revPBE predicts that a sheet of Ta₃SeS₅ (remark: doubtful: it includes the strain energy of another functional's geometry) has a mixing energy relative to isostructural TaS₂ and TaSe₂ sheets of -0.987 meV atom⁻¹.